1. LiAl (Pmma), spin-orbit: if heavy: isotropic Eliashberg theory in r2SCAN Tc (iso. Eliashberg, r2SCAN, incl. any SOC correction) 0.0 K
2. LaThSc2Bi2Sb2 (R-3m, No. 166), spin-orbit: if heavy: Eliashberg theory (on r2SCAN's linear response, with PBEsol's spin-orbit correction) Tc (iso. Eliashberg, r2SCAN, incl. any SOC correction) 0.0 K, anisotropic Eliashberg Tc with the r2SCAN functional (incl. SOC correction, if any) 0.0 K, r2SCAN electron-phonon coupling constant λ including any spin-orbit correction 0.21, logarithmic average phonon frequency ω_log in r2SCAN, including any spin-orbit correction 11.6 meV, linear specific heat coefficient γel (r2SCAN, incl. any SOC correction) 7.97 mJ/(mol K²), twice the first moment of the Eliashberg function α²F(ω) 45 meV²
3. Sc4Ir8Al3Si (Pm-3m), spin-orbit: if heavy: Eliashberg theory (on r2SCAN's linear response, with PBEsol's spin-orbit correction) Tc (iso. Eliashberg, r2SCAN, incl. any SOC correction) 0.0 K, anisotropic Eliashberg Tc with the r2SCAN functional (incl. SOC correction, if any) 0.0 K, r2SCAN electron-phonon coupling constant λ including any spin-orbit correction 0.20, logarithmic average phonon frequency ω_log in r2SCAN, including any spin-orbit correction 14.1 meV, linear specific heat coefficient γel (r2SCAN, incl. any SOC correction) 18.76 mJ/(mol K²), twice the first moment of the Eliashberg function α²F(ω) 88 meV²
4. PdBe2 (Fd-3m), spin-orbit: if heavy: isotropic Eliashberg theory in r2SCAN Tc (iso. Eliashberg, r2SCAN, incl. any SOC correction) 4.6 K
5. Sc4Pd3AuHg4 (P4mm, No. 99), spin-orbit: if heavy: Eliashberg theory (on r2SCAN's linear response, with PBEsol's spin-orbit correction) Tc (iso. Eliashberg, r2SCAN, incl. any SOC correction) 0.0 K, anisotropic Eliashberg Tc with the r2SCAN functional (incl. SOC correction, if any) 0.0 K, r2SCAN electron-phonon coupling constant λ including any spin-orbit correction 0.25, logarithmic average phonon frequency ω_log in r2SCAN, including any spin-orbit correction 11.1 meV, linear specific heat coefficient γel (r2SCAN, incl. any SOC correction) 11.04 mJ/(mol K²), twice the first moment of the Eliashberg function α²F(ω) 58 meV²
6. Fe5AlSi4 (P4/mmm, No. 123): isotropic Eliashberg theory in r2SCAN Tc (iso. Eliashberg, r2SCAN, incl. any SOC correction) 0.0 K
7. LaRuRh2Si2 (Imma), spin-orbit: if heavy: isotropic Eliashberg theory in r2SCAN Tc (iso. Eliashberg, r2SCAN, incl. any SOC correction) 0.4 K
8. Sc3O2S2 (P-6m2, No. 187): isotropic Eliashberg theory in r2SCAN Tc (iso. Eliashberg, r2SCAN, incl. any SOC correction) 0.0 K